crystal; symmetry; system; method; computed maximum bandgap in the neighbourhood of the Fermi energy [eV]; computed HOMO-LUMO gap [eV]
monoclinic Al2Ga5Sb7; Cm, monoclinic; germanium dopant on a gallium site (GeGa) (site 5 of 5), 1 in 15; HSE06 hybrid DFT; 0.442; 0.000
orthorhombic HgCd2Te3; Pmn2_1, orthorhombic; -; r2SCANh; 0.948; 0.948